First-principles data

Rh(CH2CHCH2)(CO)2(ads) on (Al,Rh)-terminated RhAl(110) with CH3(ads) already present at 5.9 nm⁻², cell cross-section 1.01 nm^2 / RPBE//rev-vdW-DF2 (remark: the same calculation in rev-vdW-DF2 missed its lab check on clean surfaces) / chemisorption or physisorption energy (negative if bound): 0.21 eV / coverage-induced change in adsorption energy from the clean surface (positive if weaker): 1.68 eV
InGaZnO4 (amorphous, low density, 5.53 g/cm³), O atom (neighbours Zn at 2.01 Å (which has 4 O), Zn at 2.10 Å (4 O), In at 2.13 Å (4 O), In at 2.28 Å (6 O); 2.85 Å from the defect) at an O vacancy (charge 0; the missing O was bonded to 1 In, 1 Ga and 2 Zn; nearest metals Ga at 1.6 Å, Zn at 1.8 Å, In at 2.2 Å, Zn at 2.6 Å and Ga at 3.5 Å), broadened by 1 eV, energy scale aligned to the experimental peak of ZnO / LAK with a full core hole on r2SCAN geometries (remark: such values missed their lab check; a learned potential made the glass) / O K-edge onset energy (σ = 0.25 Mb): 531.44 eV / center of gravity of the O K-edge absorption from 528 to 548 eV: 537.99 eV / O K-edge XAS peak position (1st of 4 peaks): 532.6 eV / photon energy of O K-edge absorption peak 2 of 4: 534.4 eV / oxygen K-edge NEXAFS peak position (3rd peak out of 4): 538.1 eV / location of the 4th of 4 maxima in the O K-edge absorption cross-section: 541.9 eV
bixbyite Y2O3, substitutional Co on the Y site, charge -2, spin 1, on the Y site with 6 O at a mean 2.28 Å, about C1 symmetry, nucleus: O with 1 Co at 2.09 Å and 3 Y at 2.22 to 2.29 Å, 2.09 Å from the atom with the most spin / DFT-HSE06 / ¹⁷O principal hyperfine coupling constant (smallest in magnitude): -4.71 MHz / ¹⁷O principal hyperfine coupling constant (middle by magnitude): -6.59 MHz / largest-magnitude principal value of the ¹⁷O hyperfine tensor: -10.4 MHz / core-polarisation term of the isotropic ¹⁷O HFCC: 1.10 MHz
Si32C16O48H32 model of organosilicate glass (SiCOH) in which one bridge in four is CH2, reaction Si-C + CH3OH → Si-OCH3 + H-C of one molecule with one Si-C bond, single representative site, Si-C length 1.88 Å, attacked Si coordination 2 O + 2 C, leaving C coordination 2 H + 2 Si, angles at C of 107, 108 and 118 deg to the bond, intact molecule beside it / r2SCAN+rVV10 (remark: the glass is a bond-switching model) / QTAIM charge of the attacked Si center: 3.03 e / QTAIM charge of the leaving C atom: -1.46 e / Bader charge on the O atom of the molecule: -1.18 e / Bader effective charge of the H atom that undergoes transfer: 0.61 e